First-principles data

Task: estimate the DFT-r2SCAN result for an O atom (bonded to 4 In; 3.91 Å from the defect) at interstitial H (charge -1; as a hydroxyl; nearest metals In at 2.5 Å, In at 2.5 Å, In at 2.6 Å, In at 2.9 Å and In at 2.9 Å) in amorphous indium-zinc oxide (5:1 In:Zn) (remark: not checked against measurements; a learned potential made the glass; the structure isn't a minimum in HSE06; it may ionize in a larger cell; metals trap two of the electrons, and in HSE06 such forms are almost never as stable as charge +1; includes a lasting rearrangement of the glass; without the cell's charged background, about 0.2 eV higher per unit of positive charge; with the core hole its sign may differ).
Answer: initial-state O 1s core-level binding energy shift relative to the O average in the defect-free film 0.18 eV and initial-state oxygen 1s core-electron binding energy minus that of the same atom without the defect 0.27 eV

Task: estimate the transition-state theory on r2SCAN+rVV10 result for the reaction GeH4(g) → GeH3* + H* (dissociative adsorption; GeH3 goes to the Al atom and H to the As atom) at two bonded surface atoms (bare Al and bare As) on clean (110) surface of AlAs (1.36 nm² cell) (remark: this method missed its lab check on barriers).
Answer: log10 of the gas-surface reaction rate per available site (s⁻¹) at a reactant partial pressure of 1 Torr and 400 °C -1.2, log10 of the gas-surface reaction rate per available site (s⁻¹) at a reactant partial pressure of 1 Torr and 550 °C -0.3, log10 of the gas-surface reaction rate per available site (s⁻¹) at a reactant partial pressure of 1 Torr and 700 °C 0.4, log10 k for the surface reaction of the adsorbed reactant (k in s⁻¹, 400 °C) 5.0, log10 k for the surface reaction of the adsorbed reactant (k in s⁻¹, 550 °C) 6.4 and log10 k for the surface reaction of the adsorbed reactant (k in s⁻¹, 700 °C) 7.4

Q: What does ωB97M-V//ωB97X-D3(BJ) give for the gas-phase dissociation TiPh(OMe)3⁻ → Ti(OMe)3 + Ph⁻ (remark: not checked against measurements)?
A: The energy of dissociation at 0 K is 2.44 eV.

Task: estimate the DFT-HSE06 result for the Si–N complex (Si(La)–N(O)) in A-type lanthanum sesquioxide (charge -1, spin 1/2, on the O site with 4 La at a mean 2.39 Å, about C1 symmetry, nucleus: La with 7 O at 2.41 to 2.94 Å, with the most spin) (remark: this charge is never the stable one; the cell is far too small for this state).
Answer: atomic spin population (Voronoi partitioning) 0.130 electrons, integrated s spin density inside the atomic PAW sphere 0.002 electrons, p-projected spin magnetization within the atom's PAW sphere 0.006 electrons, d-orbital spin population in the atom's PAW sphere 0.048 electrons and atomic f spin population ρ_f (PAW sphere) 0.011 electrons

Task: estimate the harmonic transition-state theory on optB88-vdW//rev-vdW-DF2 result for SiCl₃* dissociation to SiCl₂* + Cl* on the Ru/Si termination of CsCl-type RuSi(110), Si-precovered at 14.4 nm⁻² (0.97 nm² cell) (remark: the same calculation in rev-vdW-DF2 missed its lab check on clean surfaces' barriers; the surface itself rearranges).
Answer: log10(k_rev/s⁻¹) at 300 °C, per site at unit coverages 6.0

Task: estimate the HSE06 on r2SCAN geometries result for Pd_Si at the 90° Shockley partial in Si (elemental silicon) [Fd3̄m] (Burgers vector 1/6⟨112⟩, line along ⟨110⟩, glide plane (111), core structure: glide set, with the single-period reconstruction, one defect per 15.4 Å of line) (remark: not checked against measurements).
Answer: lowest-formation-energy charge state in the dislocation core, E_F at midgap 0.00 e, most stable charge state in the bulk with the Fermi level at mid-gap 0.00 e, charge transition level ε(0/-1) at the dislocation core, relative to the bulk VBM 0.88 eV, bulk defect level (+2/+1) above E_v 0.07 eV, bulk defect level (+1/0) above E_v 0.36 eV and bulk defect level (0/-1) above E_v 0.87 eV

Task: estimate the DFT-r2SCAN result for the N–C complex (N(S)–C(S)) in 2H-tungsten(IV) sulfide [P6₃/mmc] (2H polytype, at the measured lattice, charge -1, C3v symmetry, local vibrational mode: the highest of 4, 2-fold degenerate).
Answer: KE(defect C)/KE(mode) 0.96

Q: What does RPBE//r2SCAN+rVV10 give for a neutral Se atom on Ge's site in H/Ge(110) (1.36 nm² cell) (remark: r2SCAN+rVV10 missed its lab check; the dopant has lost some of that site's bonds)?
A: The surface segregation energy from the 6th atomic layer, negative if favorable is -0.82 eV and the segregation energy from the sixth layer to the top layer, with the top-layer site's H leaving as ½ H₂ (negative if favorable) is -1.31 eV.

Task: estimate the LAK on r2SCAN geometries result for an H atom (neighbours Ga at 1.61 Å (which has 4 O), In at 2.14 Å (4 O); nearest O at 2.45 and 2.47 Å) at an O vacancy holding one H (charge -1; as H on metal; the missing O was bonded to 1 In, 2 Ga and 1 Zn; nearest metals In at 1.6 Å, Ga at 2.0 Å, Ga at 2.1 Å, Zn at 2.7 Å and Ga at 3.5 Å) in amorphous phase of In-Ga-Zn-O with 2:3:1 cation stoichiometry (remark: such values missed their lab check, which had only other elements; a learned potential made the glass; it may ionize in a larger cell; metals trap two of the electrons, and in HSE06 such forms are almost never as stable as charge +1).
Answer: NQCC C_Q for ²H 0.074 MHz and EFG asymmetry parameter η 0.09

Task: estimate the HSE06-D3//r2SCAN+rVV10 result for N₂O adsorbed on the hydroxylated monoclinic HfO₂ (001) surface (7.6 bridging OH/nm²) (coverage 0.95 per nm², intact) (remark: not checked against measurements).
Answer: energy of adsorption, negative when adsorption is favorable -0.34 eV

Task: estimate the DFT-r2SCAN result for an interstitial Br atom in tetragonal rutile tin(IV) oxide (in the lowest form on its migration path) (remark: a rival form or path lies close; not checked against measurements).
Answer: P_min (q = +1, E_F at VBM), lowest principal value of the elastic dipole tensor P_ij (P > 0 for expansion) 14.0 eV, P_2 (principal elastic dipole components ordered P_1 ≤ P_2 ≤ P_3, positive = expansive), q = +1, E_F = E_VBM 30.9 eV and largest elastic dipole eigenvalue at charge +1, Fermi energy at the valence-band maximum (positive if the lattice expands) 39.5 eV

Task: estimate the DD-RSH-CAM result for a vanadium atom occupying an Al lattice site in zinc-blende aluminum monophosphide (remark: this method missed its lab check).
Answer: most positive thermodynamically stable charge state 0.00 e and lowest stable charge state q -1 e

Task: estimate the ωB97M-V//r2SCAN+rVV10 with a CCSD(T) cluster correction result for the ligand transfer F* + BBr3 → Br* + BFBr2, which hands Br to a top Si atom (originally bonded to 3 O and 1 F) on F-covered amorphous SiO₂ (4.1 F atoms/nm²) (1.45 nm² cell) (remark: not checked against measurements; one patch of a glass that a learned potential made; the surface is metastable, as it has a lower form).
Answer: adsorption energy E_ads prior to reaction, with negative values for exothermic adsorption -0.54 eV, reaction energy from the separated reactants to the separated products 0.03 eV, energy of the adsorbed products relative to the separated reactants, before desorption -0.39 eV and E_des(product) 0.42 eV

Task: estimate the transition-state theory on PBEsol with r2SCAN+rVV10's prefactor result for a single Mn atom adsorbed at the B step edge (triangular microfacet) of Au(111) (remark: the same calculation in r2SCAN+rVV10 missed its lab check on barriers; the adatom is metastable, as it's lower once it enters or rearranges the surface; only a scale, as the barrier is under 3 kT).
Answer: on-terrace surface-diffusion hopping rate per path at 100 °C 1.8e+11 s⁻¹, on-terrace surface-diffusion hopping rate per path at 250 °C 3.7e+11 s⁻¹ and on-terrace surface-diffusion hopping rate per path at 400 °C 5.6e+11 s⁻¹

Task: estimate the LAK with a full core hole on r2SCAN geometries result for an O atom (of a hydroxyl; neighbours Zn at 2.09 Å (which has 4 O), In at 2.19 Å (6 O), In at 2.34 Å (6 O); H at 0.986 Å; 0.99 Å from the defect) at interstitial H (charge +1; as a hydroxyl; nearest metals Zn at 2.4 Å, Zn at 2.4 Å, Zn at 2.6 Å, In at 2.6 Å and In at 2.9 Å) in amorphous indium-zinc oxide (1:3 In:Zn) (1 eV broadening, energy scale calibrated to ZnO's measured peak) (remark: not checked against measurements; a learned potential made the glass).
Answer: O K-edge absorption cross section at the 1st of 3 peaks 1.36 Mb, maximum cross-section σ_max of O K-edge absorption peak 2 of 3 1.24 Mb and photoabsorption cross-section σ at the 3rd of 3 O K-edge peaks 0.42 Mb

Q: What does rev-vdW-DF2 give for an ordered monolayer of the thiol C7H8S (R-SH → RS* + ½ H2, R = benzyl) on bare Ag(111) surface (3.47 molecules per nm², 1 per cell) (remark: without the metal adatoms that real thiolates bind)?
A: The average number of bonds to the surface is 3 per molecule and the mean d(S_mol–Ag_surf) is 2.57 Å.